DFT results

amorphous Ga-Zn-O with Ga:Zn = 5:1, O atom (bonded to 2 Ga and 1 Zn at 1.87 to 1.96 Å), sample 8, generated by quenching, no defect introduced
functional: DFT (r2SCAN)
remark: such values missed their lab check; a learned potential made the glass
C_Q(¹⁷O): 5.92 MHz
asymmetry ηQ of the quadrupole coupling tensor: 0.52

reaction of adsorbed MoO₂Br₂ with adsorbed B to give adsorbed MoO₂Br and adsorbed BBr on Mo(321) pre-covered with 16.2 B atoms per nm², slab area 1.11 × 10⁻¹⁴ cm² per cell
functional: optB88-vdW//rev-vdW-DF2
remark: the same calculation in rev-vdW-DF2 missed its lab check on clean surfaces' barriers; it may split as it lands; the search may have missed a lower arrangement of the layer
energy barrier measured from the isolated adsorbed reactants: 1.04 eV

amorphous Ga-Zn oxide (Ga:Zn = 1:5), O atom (bonded to 1 Ga and 2 Zn at 1.82 to 1.93 Å), defect-free, quenched sample 5
functional: DFT (r2SCAN)
remark: such values missed their lab check; a learned potential made the glass
C_Q(¹⁷O): 5.89 MHz
asymmetry ηQ of the quadrupole coupling tensor: 0.31

rutile SnO₂, Au-for-Sn substitution (Au_Sn), charge 0, spin 1/2, about C2h symmetry, nucleus: Sn with 6 O at 2.05 to 2.07 Å, 5.73 Å from the atom with the most spin, mean of 4 alike
functional: DD-PBE0 on HSE06 geometries
spin-up minus spin-down electron count in the atom's Voronoi cell: 0.000 electrons